Calculated properties

1. InGaZnO4 (amorphous, low density, 5.53 g/cm³), O atom (neighbours Ga at 1.81 Å (which has 4 O), Zn at 1.92 Å (4 O), In at 2.17 Å (4 O); 3.32 Å from the defect) at an O vacancy (charge 0; the missing O was bonded to 2 In and 1 Ga; nearest metals In at 1.5 Å, Ga at 1.7 Å, In at 2.5 Å, Zn at 3.2 Å and In at 3.5 Å): r2SCAN (remark: not checked against measurements; a learned potential made the glass; with the core hole its sign may differ) initial-state O 1s binding-energy shift (relative to its element's mean in the defect-free film) 0.04 eV, initial-state O 1s binding-energy shift (relative to the same atom without the defect) -0.30 eV